DFT results

Cs$_{3}$AuSn$_{4}$ (Imm2) by r²SCAN => mean atomic volume 45 Å3/atom
GdSeF (P4/nmm) by PBE => mean atomic volume 19 Å3/atom